Computed values

reaction SiH4* + Cl* → SiH3* + HCl* on Si-terminated PtSi(011) (axes b < a < c) precovered with 6.3 Cl per nm², surface cell area 1.58 nm²
functional: harmonic transition-state theory on optB88-vdW//rev-vdW-DF2
remark: the same calculation in rev-vdW-DF2 missed its lab check on clean surfaces' barriers; the layer rearranges into a higher form than its reference, and a lower one may exist; only an estimate, as no saddle converged
log10(k_f/s⁻¹) at 200 °C, per site at unit coverages: 1.9
log10(k_f/s⁻¹) at 300 °C, per site at unit coverages: 3.4
log10(k_f/s⁻¹) at 400 °C, per site at unit coverages: 4.5

germanium (100)-(2×1) surface passivated with one SH and one H per dimer, SH groups in a line on one side of the dimer row, reaction S-H* + InMe3 → S-InMe2* + CH4 (first ligand exchange), 1.28 nm² surface cell
functional: ωB97M-V//r2SCAN+rVV10 with a CCSD(T) cluster correction
remark: r2SCAN+rVV10 missed its lab check on barriers
forward reaction barrier from the adsorbed state: 0.82 eV
apparent barrier referenced to separated reactants: 0.06 eV
reverse barrier from the adsorbed products: 2.36 eV
energetic span δE, max(E_j − E_i) with state j after state i, desorption included: 0.82 eV

zinc-blende GaP (space group F-43m), N on P's site next to O on P's site, charge 0, spin 1/2, about Cs symmetry, nucleus: Ga with 1 N at 2.02 Å and 3 P at 2.38 to 2.40 Å, 3.35 Å from the atom with the most spin
functional: r2SCAN on HSE06 geometries
N↑ − N↓ in the atom's Voronoi cell: 0.016 electrons

reaction CH3CNCH2* → CH3C* + CH2N* on Al/Cu-terminated θ-CuAl2(101)
functional: harmonic transition-state theory on optB88-vdW//rev-vdW-DF2
remark: the same calculation in rev-vdW-DF2 missed its lab check on barriers
log10 of the rate constant of the forward reaction in s⁻¹ at 200 °C: -0.3
log10 of the rate constant of the forward reaction in s⁻¹ at 300 °C: 2.1
log10 of the rate constant of the forward reaction in s⁻¹ at 400 °C: 3.7

clean β-Ga2O3(010) surface, C atom (in C4H10AlO; bonded to 3 H and C; 2.6 Å above the adsorbate-free surface's top heavy atom) of reacted AlMe2(OiPr) (split into C4H10AlO (on Ga and O) and CH3 (on Ga)), at a coverage of 0.73/nm²
functional: HSE06 ΔSCF on r2SCAN+rVV10 geometries
remark: its lab check passed, but had no case like this; the surface is metastable, as it has a lower form; other products may be lower
BE(C 1s) relative to E_vac of the surface prior to adsorption (single-line experimental calibration): 290.33 eV

fully strained Al0.25Ga0.75N epilayer on GaN(0001), Al atom (bonded to 3 N at 1.86 Å; 2.1 Å from the defect's centre; 4.0 Å into the Al0.25Ga0.75N from the interface at the Ga face (0001) of GaN) at an N vacancy (charge +1; 6.1 Å into the Al0.25Ga0.75N from the interface at the Ga face (0001) of GaN) in a stack
functional: HSE06 ΔSCF
remark: atoms' shifts narrowly missed their lab check; one small model of the interface; the alloy is an ordered stand-in; the frozen core made Al's shifts 12% off in test molecules
Al 2p core-level shift (CLS) from the mean binding energy inside the Al0.25Ga0.75N in the absence of the defect: 0.90 eV

2H-MoSe2, Cu atom occupying a Mo lattice site
functional: DD-RSH-CAM
remark: this method missed its lab check
most positive stable charge state: 0.00 e
minimum stable charge q_min: -2 e

silicon (amorphous, hydrogenated, 10 at.% H, cell formula H12Si108), reaction Si-H + NH3 → Si-NH2 + H2 of one molecule with one Si-H bond, at one 1.5 Å bond picked for a low transition state, with the attacked Si bonded to H at 1.50, Si at 2.32, Si at 2.36 and Si at 2.37 Å, and the leaving H to 1 Si, before the molecule comes
functional: r2SCAN+rVV10
remark: a learned potential made the glass
Bader charge on the attacked Si atom: 0.71 e
net atomic charge of the leaving H from Bader analysis: -0.63 e

rutile SnO2, Ir atom occupying a Sn lattice site, μ_tot(q = +1) = 2 μB, μ_tot(q = 0) = 1 μB
functional: HISS
configuration coordinate displacement ΔQ for the +1/0 transition: 1.16 amu^½ Å
ΔR_max between charge states +1 and 0: 0.05 Å

H_i near the nitrided SiO2/4H-SiC(11-20) interface, depth of 4.9 Å in amorphous SiO2 from interface 2, 1 O neighbor(s) in charge state +1, 1 Si neighbor(s) in charge state -1
functional: HSE06 hybrid DFT
remark: one site in one model; a metastable level; this method missed its lab check; includes rebonding
configuration coordinate displacement ΔQ for the +1/0 transition: 3.1 amu^½ Å

initially bare 4H-SiC(11-20), after adsorbing 3.7 HBr per nm², 1.07 nm² cell
functional: r2SCAN+rVV10
mean QTAIM (Bader) atomic charge in the starting surface, surface Si subsequently bonded to 1 added Br: 2.76 e
mean Bader charge of surface Si bonded to 1 added Br, after modification: 2.88 e
initial mean bond distance to back-bonded C neighbors, intact bonds, for surface Si that takes up 1 added Br: 1.796 Å
average length of the unbroken Si–C back bonds after surface modification, for surface Si atoms with 1 added Br attached: 1.850 Å

the aqueous cleavage of the Ta-N bond of TaO(OH)2-NHTaO(OH)2 (a cluster model of the oxidised surface of a nitride of Ta) by OH⁻, 3 further explicit waters, etchant at 1 mol/L, hydrolysis
functional: LC-ωPBE-D3(BJ)/SMD//B3LYP-D4
remark: this method missed its lab check; the change with temperature is unreliable; the metal has fewer neighbors than in many solids, so may react far more easily than its film; the metal may hold too few waters; ωB97M-V's barriers on metals are below measured ones; forms with a further bridge, which can be much lower, were left out
log10 of the reaction rate per bond in 1/s from the Eyring equation at 80 °C with 1 M etchant: 6.2

ferroelectric t-PbTiO3(001) (space group P4mm) between O-terminated IrO2(110) electrodes in short circuit, 11 cation planes thick, ending in PbO, rutile IrO2 strained to fit the film, single domain
functional: r2SCAN+rVV10
remark: not checked against measurements; an electrode reconstructed; an interface reacted
E_⊥ in the film (normal to the film plane, negative if opposing P): -1.8 MV/cm

amorphous Ga-Zn oxide (Ga:Zn = 1:5), Zn atom (neighbours O at 1.88, 1.99 and 2.01 Å; nearest metal Ga at 2.70 Å; 1.94 Å from the defect) at an O vacancy with one H 3.4 Å away (charge 0; as H on metal; the missing O was bonded to 1 Ga and 3 Zn; the metals nearest to the vacant site are Ga at 1.6 Å, Zn at 1.9 Å, Zn at 2.4 Å, Zn at 2.5 Å and Zn at 3.3 Å)
functional: r2SCAN meta-GGA
remark: a learned potential made the glass; the structure isn't a minimum in HSE06; this form is never the stable one in HSE06
s-channel spin population in the atom's projector augmented-wave sphere: 0.030 electrons
p contribution to the atom's net spin in its projector augmented-wave (PAW) sphere: 0.046 electrons
l = 2 spin population in the atom's PAW augmentation sphere: 0.017 electrons

a-GaZnO (Ga:Zn = 2:1), O atom (bonded to 2 Ga; to 2 Ga and 1 Zn without the defect; 1.60 Å from the defect) at interstitial H (charge +1; as a hydroxyl; nearest metals Ga at 2.3 Å, Ga at 2.5 Å, Ga at 2.5 Å, Ga at 2.7 Å and Zn at 2.8 Å)
functional: HSE06 on r2SCAN geometries
remark: such values missed their lab check; a learned potential made the glass; includes a lasting rearrangement of the glass; the sign means little, as η is near 1
NQCC C_Q for ¹⁷O: 3.87 MHz

OH-terminated α-cristobalite SiO2(101) with 4.9 OH nm⁻² as single silanols, reaction O-BBr2* + H2O → O-BBr(OH)* + HBr (co-reactant's ligand exchange; following O-H* + BBr3 → O-BBr2* + HBr; the grafted B is bonded to one O of the surface), 1.63 nm² supercell
functional: r2SCAN+rVV10
energy of the slab's highest occupied state with respect to vacuum prior to reaction: -7.58 eV
lowest unoccupied orbital energy of the unreacted slab on the vacuum scale: -1.72 eV
outward dipole change Δμ per cell (TS − initial surface): -0.27 e Å

diamond cubic Si (space group Fd-3m), Au on Si's site next to Ga on Si's site, charge -1, spin 1/2, about Cs symmetry
functional: DD-PBE0 on HSE06 geometries
total spin-up minus spin-down population of the Au atoms: 0.17 electrons
total spin-up minus spin-down population of the Ga atoms: 0.01 electrons
total spin-up minus spin-down population of the Si atoms: 0.82 electrons

interstitial H in amorphous In-Ti oxide (In:Ti = 5:1), 155-atom sample no. 2, Fermi level at the conduction band minimum, against ½H2
functional: DD-PBE0
remark: a learned potential made the glass; the activation energy is too high, to judge by measurements on In-Ga-Zn oxides
formation plus migration energy for long-range diffusion, from the lowest-energy site, charge state +1: 0.53 eV

surface reaction HCN_ads → CH_ads + N_ads on Ir(111) with 3.9 × 10¹⁴ cm⁻² of preadsorbed N, surface cell area 1.03 nm²
functional: harmonic transition-state theory on r2SCAN+rVV10//rev-vdW-DF2
remark: the same calculation in rev-vdW-DF2 missed its lab check on clean surfaces' barriers; the barrier may be too high, as the path starts above the reactants' lowest state; the layer rearranges into a higher form than its reference, and a lower one may exist
log10 of the rate constant of the forward reaction in s⁻¹ at 200 °C: -1.5
log10 of the rate constant of the forward reaction in s⁻¹ at 300 °C: 0.8
log10 of the rate constant of the forward reaction in s⁻¹ at 400 °C: 2.4
base-10 logarithm of the per-site reverse rate constant in s⁻¹ at 300 °C and unit coverages: -1.5

GeH3F + HF → GeH2F2 + H2 (gas-phase protonolysis)
functional: transition-state theory with Eckart tunneling on ωB97M-V//ωB97X-D3(BJ)
remark: this method missed its lab check on rates
log10 rate constant (cm3 molecule-1 s-1, 100 °C, high-P limit): -30.1
log10 rate constant (cm3 molecule-1 s-1, 200 °C, high-P limit): -26.4
log10 rate constant (cm3 molecule-1 s-1, 300 °C, high-P limit): -24.0
log10 rate constant (cm3 molecule-1 s-1, 400 °C, high-P limit): -22.2

zinc-blende SiGe, interstitial O next to interstitial F, an ordered alloy, charge +1, Cs symmetry, atom: the defect's O, with 1 Si and 1 Ge as neighbours
functional: r2SCAN meta-GGA
Si-O-Ge angle: 123 °

Si on Zn's site with added H near the interface of amorphous Al2O3 on ZnO(11-20), 2.4 Å from interface 1 on the ZnO side
functional: r2SCAN meta-GGA
remark: one site in one model; not checked against measurements
ΔE_rxn for passivation at E_F = (E_C + E_V)/2 of ZnO (molecular H2 reservoir, negative = exothermic): -0.08 eV

Mo (space group Im-3m, no. 229), atomic sulfur adsorbed on the (110) surface, (5 4 -1) vicinal without reconstruction, 11.5 Å wide terraces separated by steps running along [1-11], step-bound S with 2-fold coordination to edge Mo, S–S spacing 8.1 Å along the step
functional: DFT (PBEsol)
remark: not checked against measurements; on a coarse k-mesh; may be a saddle
energy relative to the most stable step site: 0.37 eV

hydroxylated bixbyite In2O3(111) surface with 3.4 bridging OH groups per nm², surface In atom (bonded to 5 O; 1.5 Å below the adsorbate-free surface's top heavy atom) beside the adsorbed product of the step O-H* + AlCl3 → O-AlCl2* + HCl, at a coverage of 0.56/nm²
functional: PBEsol ΔSCF on r2SCAN+rVV10 geometries
remark: its lab check passed, but had no case like this; its calibration, in a metal, may not carry over; the product may have lower forms
BE(In 3d5/2) relative to E_vac of the surface prior to adsorption (single-line experimental calibration): 448.69 eV